Computed values

compound & space group & method & result \\
\hline
Bi$_4$Cu$_4$O$_4$S$_5$ & P2/m & r2SCAN+rVV10 & mass density 7.57 g cm⁻³; formation energy with respect to competing phases 50 meV atom⁻¹; crystal binding energy relative to isolated atoms 3.88 eV/atom; density of states at the Fermi level 0.04 per eV per atom \\
NiIrGe3 & Pnma & r²SCAN & mass density 9.87 g cm⁻³; formation energy with respect to competing phases 49 meV atom⁻¹; crystal binding energy relative to isolated atoms 4.89 eV/atom; density of states at the Fermi level 0.24 per eV per atom \\
Nb$_6$AsS$_7$ & P$\bar{6}$ & r²SCAN & mass density 5.11 g cm⁻³; formation energy with respect to competing phases 30 meV atom⁻¹; crystal binding energy relative to isolated atoms 5.65 eV/atom; density of states at the Fermi level 0.36 per eV per atom \\
NiZnAs & Pnma & r²SCAN & mass density 7.60 g cm⁻³; formation energy with respect to competing phases 85 meV atom⁻¹; crystal binding energy relative to isolated atoms 3.18 eV/atom; density of states at the Fermi level 0.44 per eV per atom \\
Be$_9$C$_3$N$_2$ & I$\bar{4}$m2 & r²SCAN & mass density 2.54 g cm⁻³; formation energy with respect to competing phases 72 meV atom⁻¹; crystal binding energy relative to isolated atoms 5.31 eV/atom \\
KInGe$_4$Se$_{10}$ & I$\bar{4}$ & r2SCAN+rVV10 & mass density 3.58 g cm⁻³; formation energy with respect to competing phases 45 meV atom⁻¹; crystal binding energy relative to isolated atoms 3.39 eV/atom \\
Zr2GaN & P63/mmc & r²SCAN & mass density 6.86 g cm⁻³; formation energy with respect to competing phases 69 meV atom⁻¹; crystal binding energy relative to isolated atoms 6.02 eV/atom; density of states at the Fermi level 0.31 per eV per atom \\
Ti$_7$Pt$_8$AlSi$_8$ & F$\bar{4}$3m & r²SCAN & mass density 8.84 g cm⁻³; formation energy with respect to competing phases 36 meV atom⁻¹; crystal binding energy relative to isolated atoms 5.96 eV/atom; density of states at the Fermi level 0.44 per eV per atom \\